DFT results

| crystal | symmetry | functional | unscreened Drude plasma energy [eV] | lowest plasmon energy [eV] | width Δ(ħω) of the transparency band above the plasmon [eV] | −Re(ε)/Im(ε) at a wavelength of 633 nm | fraction of incident sunlight absorbed by an opaque specimen [%] | luminous transmittance T_lum for a 10 nm thin film [%] |
|---|---|---|---|---|---|---|---|---|
| MgPdAgAl intermetallic | F-43m | r2SCAN meta-GGA | 8.23 | 2.36 | 0.00 | 4.0 | 23 | 68 |